When the dissociation of SiHN(C(CH₃)(NCH(CH₃)₂))(CH(CH₃)₂)* into iPr-amd* and SiH* on the Co(0001) surface (iPr-amd: N,N'-diisopropylacetamidinate) is calculated with RPBE//rev-vdW-DF2, the activation energy from the adsorbed reactant is 0.95 eV.
When the dissociation of adsorbed Al(CH₃CH(CH₂)CH₃)2F into adsorbed Al(CH₃CH(CH₂)CH₃)F and CH₃CH(CH₂)CH₃ on Al/Co-terminated CoAl(110) is calculated with rev-vdW-DF2 (remark: this method missed its lab check; an earlier saddle may be higher; no saddle was found on the path; the top lies below the separated reactants or products), the proposed-path barrier height above the adsorbed initial state is -0.02 eV and the highest energy on the proposed pathway, relative to the vapour-phase reactant is -2.02 eV.
We ran r2SCAN+rVV10 on La-substituted wurtzite Al₀.₆₇Sc₀.₃₃N (16.7% cation-site substitution) ((0001)-oriented film at -3% biaxial strain, single Al₂₄Sc₁₆La₈N₄₈ special quasirandom structure, monodomain) and found that its clamped-ion contribution to the piezoelectric constant e33 is -0.76 C/m2, its e33 (internal-strain contribution) is 2.39 C/m2 and its clamped-ion elastic modulus C33 is 348 GPa.
When Ni₂In₃ (#164) is calculated with DFT (PBEsol) (remark: not checked against measurements), the spin-summed Fermi surface area is 21.7 Å⁻², the ⟨vF⟩ is 7.68 ×10⁵ m/s and the N(EF) is 0.332 states/(eV atom).
When the point defect Fᵢ in 4H-silicon carbide (4H polytype, charge -1, C3v symmetry, atom: the defect's F, with 3 Si and 6 C as neighbours) is calculated with r2SCAN meta-GGA (remark: further local modes may be missing), the highest local vibrational mode (LVM) frequency with only this atom allowed to move is 491 cm⁻¹, the ν̃_E (intermediate-stiffness axis, all other atoms fixed) is 487 cm⁻¹ and the lowest principal Einstein frequency of the atom with the rest of the lattice held fixed is 461 cm⁻¹.
When the initial uptake of PCl3 with no inhibitor on 2×1 reconstruction of Si(100) saturated with one Cl per dimer atom, compared against amorphous SiO₂ carrying 4.1 OH per nm² (p_precursor = 10 Pa) is calculated with transition-state theory on r2SCAN+rVV10 (no better than guessing on published processes) (remark: this method missed its lab check on sticking probabilities; first steps on ideal surfaces, not a film's selectivity; one patch of a glass that a learned potential made; the limits are for a further step that takes 1 s or no time; the slab has a lower form; this approach missed its lab check on selectivity), the lower limit of the log10 uptake rate ratio (Cl-terminated Si/SiO₂) at 400 °C is -15.9, the lower limit of the log10 uptake rate ratio (Cl-terminated Si/SiO₂) at 500 °C is -15.6, the lower limit of the log10 uptake rate ratio (Cl-terminated Si/SiO₂) at 600 °C is -15.4, the upper limit of the log10 uptake rate ratio, Cl-terminated Si vs. SiO₂, at 400 °C is -8.6, the upper limit of the log10 uptake rate ratio, Cl-terminated Si vs. SiO₂, at 500 °C is -7.5 and the upper limit of the log10 uptake rate ratio, Cl-terminated Si vs. SiO₂, at 600 °C is -6.6.
When AlMe2Cl adsorbed on bare rutile GeO2(110) (coverage 0.93 per nm², reacted: split into AlCH3Cl (on O) and CH3 (on Ge), 1 Al-C bond opened) is calculated with rev-vdW-DF2//r2SCAN+rVV10 (remark: not checked against measurements; depends on the slab's thickness; counts from the monomer, though the vapour can be largely dimers; other products may be lower), the reactive adsorption energy relative to the gas-phase molecule (negative = exothermic) is -3.55 eV.
We ran rev-vdW-DF2//r2SCAN+rVV10 on the reaction OH(surface) + HCl(g) → Cl(surface) + H2O(g) on Cl-exchanged OH,H-co-terminated Si(100)-(2×1) (one OH and one H per dimer, every OH on the same side of the row) with 3.4 OH per nm² converted to Cl (surface area of 1.18 nm² per cell) (remark: r2SCAN+rVV10 missed its lab check on metals) and found that its ΔEr averaged over coverage from 0 to this value is -0.20 eV and its mean reaction energy between 2.5 nm⁻² and this coverage is -0.19 eV.
We ran TASK on r2SCAN geometries on Si (Fd-3m) with Te on 3.12% of the Si sites (1.5×10²¹ cm⁻³) (periodic array of neutral dopants, at the undoped r2SCAN lattice, no spin-orbit coupling) (remark: the same calculation in HSE06 missed its lab check) and found that its calculated change in Eg with doping (host-like valence edge to host-like conduction edge) is -0.208 eV.
When the point defect Zr_Al in corundum (aluminum oxide) (charge -1, spin 1, about C3 symmetry, nucleus: Zr with 6 O at 2.12 to 2.23 Å, part of the defect and with the most spin) is calculated with PBEsol on HSE06 geometries, the integrated spin magnetization in the atom's Voronoi volume is 1.218 electrons.
When a Cl atom (bonded to Sn; 4.5 Å above the adsorbate-free surface's top heavy atom) of intact adsorbed SnCl4 on SiO₂(101) (α-cristobalite, single SiOH: 4.9 nm⁻²) (coverage = 0.61/nm2) is calculated with r2SCAN ΔSCF on r2SCAN+rVV10 geometries (remark: not checked against measurements), the Cl 2p3/2 core-level shift with respect to Sn-bound Cl in gaseous SnCl₄ is -1.57 eV, the initial-state component of the Cl 2p3/2 binding energy shift with respect to Cl bound to Sn in gaseous SnCl₄ is -1.00 eV and the screening contribution to the Cl 2p3/2 binding energy shift with respect to Cl bound to Sn in gaseous SnCl₄ is -0.57 eV.
When interstitial H near the interface of amorphous HfO2 on amorphous InGa3Zn2O8 (3.4 Å into the amorphous HfO2 from interface 2, bonded to 1 O at charge +1, bonded to 2 Hf at charge -1) is calculated with HSE06 hybrid DFT (remark: one site in one model), the spin-only total magnetic moment of the supercell, charge state +1 is 0.00 μ_B, the shortest bond length of the H atom, to O, charge state +1 is 0.978 Å and the q_IAO(H), charge state +1 is 0.37 e.
We ran CCSD(T)//ωB97X-D3(BJ) on the gas-phase dissociative ionization e⁻ + C6H5Cl → C6H4Cl⁺ (SMILES Clc1[c]cccc1) + H + 2 e⁻ (parent molecule: chlorobenzene) and found that its thermochemical onset at 0 K is 13.56 eV.
We ran rev-vdW-DF2 with HSE06 band edges on the point defect Al_Sn in alpha-stannous oxide (#129) (Δμi = 0 for all elements, relative to the elemental phases) (remark: an unsure finite-size correction; not checked against measurements) and found that its defect formation energy E^f for a mid-gap Fermi level is -1.69 eV and its favored charge state for the Fermi level at the gap center is 1 e.
When polar orthorhombic (Pca2_1) ZrO₂, La on 3.12% of cation sites, Ga on 3.12% of cation sites, compensating O vacancies on 1.56% of O sites (σ = 0, one Zr₃₀LaGaO₆₃ SQS supercell, coherent polarization reversal with polar/spacer layer exchange) is calculated with r2SCAN+rVV10, the cell volume per cation at the saddle point is 34.24 Å^3 and the calculated band gap (at the transition state) is 3.96 eV.
We ran HSE06 (relaxed in HSE06) on a peroxide-type STH defect (q = +2) in a-InGaZnO (In/Ga/Zn = 10/1/1) (on atoms within a few Å of an O site at the top of the valence band, originally bonded to Ga at 1.89 Å, In at 2.10 Å, In at 2.25 Å, In at 2.38 Å, Fermi level at the conduction band minimum, against the perfect film) (remark: a learned potential made the glass; not checked against measurements, and a related check on crystals missed; one site in one model; includes a lasting rearrangement of the glass) and found that its formation energy at charge +2 is 2.45 eV.
We ran r2SCAN+rVV10 on the reaction [C5H7O2]* + Ru(tmm)(CO)3 → [C5H7O2]Ru(tmm)(CO)2* + CO (Ru(tmm)(CO)3 = tricarbonyl(trimethylenemethane)ruthenium) at a full inhibitor layer of acetylacetone (enol) (bound by Hacac → C5H7O2* + ½ H2; 3.3 per nm²) on clean (110) facet of Mo (A = 1.54 nm² per cell) (remark: not checked against measurements) and found that its reaction energy before product desorption, relative to the separated reactants is 2.21 eV and its ΔEr for non-interacting reactants going to non-interacting products is 2.24 eV.
When the dissociative (e,2e) reaction of gas-phase PbCl leading to Cl⁺ and atomic Pb is calculated with r2SCAN-D4//ωB97X-D3(BJ) (remark: not checked against measurements; an atom's spin-orbit lowering may be too small), the thermochemical onset at 0 K is 16.39 eV.
We ran r2SCAN ΔSCF on r2SCAN+rVV10 geometries on an O atom (bonded to C, and to 3 W of the surface) of intact adsorbed acetone on uncovered (110) face of tungsten (coverage = 0.88/nm2) (remark: its lab check passed, but had no case like this) and found that its BE(O 1s) relative to the Fermi edge with single-line experimental calibration is 531.82 eV.
We ran ωB97M-V//ωB97X-D3(BJ) on the gas-phase ion-pair formation e⁻ + Si(NMe2)3(OMe) → Si(NMe2)2(OMe)⁺ + NMe2⁻ + e⁻ (remark: not checked against measurements) and found that its thermochemical onset at 0 K is 9.09 eV.
When HfO₂, polar orthorhombic Pca21 structure, O sublattice 1.56% vacant with no charge compensation (monodomain (001) film under 0% biaxial epitaxial strain, Hf₃₂O₆₃ cell, long axis along 1, polarization (relative to fluorite) along 3) is calculated with r2SCAN+rVV10 (remark: not checked against measurements), the elastic stiffness constant C11 is 409 GPa, the elastic stiffness constant C22 is 412 GPa, the elastic stiffness constant C33 is 392 GPa, the elastic stiffness constant C23 is 132 GPa, the elastic stiffness constant C13 is 120 GPa and the elastic stiffness constant C12 is 159 GPa.
We ran RPBE//rev-vdW-DF2 on the reaction Ir(acac)3* → Ir(CH3C(O)CC(CH3)O)(acac)2* + H* on Ir(111) precovered with 3.7 NH per nm² (1.61 nm² cell, acac: acetylacetonate) (remark: the layer rearranges into a higher form than its reference, and a lower one may exist; the search may have missed a lower arrangement of the layer; the reactant is unbound in this method, so this means little) and found that its activation energy from the adsorbed reactant is 3.07 eV.
We ran HSE06 hybrid DFT on interstitial H near SiO₂ on Si-strained Si₀.₇₅Ge₀.₂₅(001) (depth 6.8 Å in Si₀.₇₅Ge₀.₂₅ from interface 2, 1 Ge + 1 Si neighbours for q = +1, 1 Si for q = -1) (remark: one site in one model; a metastable level; its depth differs with its charge; this method missed its lab check; includes rebonding) and found that its ΔQ = (Σ mi ΔR_i²)^½ between charge states 0 and -1 is 7.0 amu^½ Å.
We ran transition-state theory on HSE06-D3(BJ)//r2SCAN+rVV10 on the etch step (*N)SiF3 + HF(g) + NH3(g) → *NH + NH3(g) + SiF4(g) (HF breaking the last Si-N back bond, with NH3 as the proton's relay; once the site has reacted with 2 HF) on β-Si₃N₄(0001) with 6.0 × 10¹⁴ OH/cm² and 6.0 × 10¹⁴ NH/cm² (simulation cell of 1.50 nm²) (remark: r2SCAN+rVV10 missed its lab check on barriers; a lower adsorbed state, with the proton already passed, may exist; a proton is already shared or passed in the adsorbed state; the surface is metastable, as it has a lower form) and found that its decadic logarithm of the barrier-crossing rate constant in s⁻¹ from the adsorbed state at 25 °C is -9.8, its decadic logarithm of the barrier-crossing rate constant in s⁻¹ from the adsorbed state at 250 °C is -0.3 and its decadic logarithm of the barrier-crossing rate constant in s⁻¹ from the adsorbed state at 600 °C is 4.8.
When N on O's site in amorphous In-Ga oxide (In:Ga = 1:5) (at an O site originally bonded to Ga at 1.87 Å, Ga at 1.91 Å, Ga at 1.92 Å) is calculated with HSE06 (relaxed in HSE06) (remark: a learned potential made the glass; not checked against measurements, and a related check on crystals missed; one site in one model), the (+/0) charge transition level below the CBM is 0.80 eV, the (0/-) charge transition level below the CBM is 0.67 eV, the (+/-) charge transition level above the VBM is 2.48 eV, the (+/0) charge transition level above the VBM is 2.41 eV and the (0/-) charge transition level above the VBM is 2.54 eV.
When a C atom (in CH3AlCl; bonded to 3 H and Al) of reacted AlMe2Cl (split into CH3AlCl (on Ge) and CH3 (on Ge)) on bare Ge(100) in the p(2×2) buckled-dimer reconstruction (coverage = 0.78/nm2) is calculated with r2SCAN on r2SCAN+rVV10 geometries (remark: other products may be lower), the ground-state partial charge on C from Bader analysis is -0.69 e, the Bader charge of C with the core hole (hole charge included) is -1.37 e and the adsorbate Bader electron gain in the core-hole state (overstates charge transfer) is 0.23.
We ran DD-PBE0 on HSE06 geometries on Cu on Ga's site in beta-Ga2O3 (C2/m) (charge +1, spin 3/2, on the Ga site with 6 O at a mean 2.00 Å, about Cs symmetry, nucleus: O with 2 Ga at 1.84 to 1.94 Å and 1 Cu at 1.95 Å, 1.95 Å from the atom with the most spin, mean of 2 alike) and found that its ¹⁷O hyperfine coupling (Axx + Ayy + Azz)/3 is -21.5 MHz, its ¹⁷O anisotropic hfi parameter (A∥ − a)/2 is -9.70 MHz, its ¹⁷O NQCC is 6.29 MHz and its integrated spin magnetization in the atom's Voronoi volume is 0.173 electrons.
We ran r2SCAN+rVV10 with PBEsol's Born charges and ε∞ on perovskite PbHfO3 (stress-free, space group R3c, pseudocubic axes a ≤ b ≤ c, single domain at 0 K and fixed strain) (remark: not checked against measurements; the cell is polar, so this may be a frozen ferroelectric's response) and found that its a-axis static dielectric constant is 83.9, its εb(0) is 83.9 and its static dielectric tensor component εcc is 84.9.
When the point defect Hᵢ in hexagonal molybdenum disilicide is calculated with r2SCAN with HSE06 band edges + a hydrogenic model with r2SCAN's band mass (remark: an unsure finite-size correction; this method missed its lab check), the (+/0) charge transition level above the VBM is 0.54 eV and the (+/0) charge transition level below the CBM is 0.00 eV.
We ran DFT-LDA on cubic zinc-blende AlN with 8.33% of the cations substituted by Mg and 8.33% by Ti (zero stress, one Al₄₀Mg₄Ti₄N₄₈ special quasirandom structure (SQS)) (remark: not checked against measurements) and found that its total energy relative to the wurtzite structure is 40.7 meV per formula unit.
We ran r2SCAN meta-GGA on an O atom (bonded to 2 In and 2 Zn; 3.62 Å from the defect) at interstitial H (charge +1; as a hydroxyl; nearest metals Zn at 2.3 Å, In at 2.6 Å, In at 2.7 Å, In at 2.8 Å and In at 2.9 Å) in amorphous In-Ga-Zn oxide (In:Ga:Zn = 5:1:3) (remark: such values missed their lab check; a learned potential made the glass) and found that its oxygen-17 quadrupolar coupling C_Q is 2.26 MHz and its quadrupolar asymmetry is 0.35.
We ran harmonic transition-state theory on optB88-vdW//rev-vdW-DF2 on surface scission of the Ni–CH₃N(CH₂)CH₂CH₂N(CH₃)CH₃ bond, Ni(CH₃N(CH₂)CH₂CH₂N(CH₃)CH₃)* → Ni* + CH₃N(CH₂)CH₂CH₂N(CH₃)CH₃*, on NiSi(111) with mixed Ni/Si termination (remark: the same calculation in rev-vdW-DF2 missed its lab check on barriers; the surface itself rearranges) and found that its log₁₀ of the forward rate constant kf (s⁻¹) at 200 °C is 3.7, its log₁₀ of the forward rate constant kf (s⁻¹) at 300 °C is 5.3 and its log₁₀ of the forward rate constant kf (s⁻¹) at 400 °C is 6.3.